First-principles data

formula & system & functional & remark & result \\
\hline
rutile-structured TiO2 with 1 aluminum substituted for titanium and 1 interstitially incorporated lithium per 8 formula units & lowest arrangement found, stress-free, space group P1 & r2SCAN+rVV10 & not checked against measurements & ⟨Ti–X⟩ bond length 1.945 Å; shortest Ti–X bond (X = any bonded atom) 1.827 Å; CN_eff(Ti) 5.6; greatest distance of any Ti atom from its ideal site 0.22 Å; ⟨Al–X⟩ bond length 1.908 Å; shortest Al–X bond (X = any bonded atom) 1.856 Å \\
tetragonal (P42/nmc) Hf0.5Zr0.5O2 with Ba on 3.12% of the cation sites and compensating vacancies on 1.56% of the O sites & clamped to the polar phase's (001) plane at 0% biaxial strain, in its own lowest orientation, one quasi-random Zr16Hf15BaO63 cell & LDA & not checked against measurements; the tetragonal cell is distorted, and is tetragonal only on average & ⟨ε∞⟩ 5.33 \\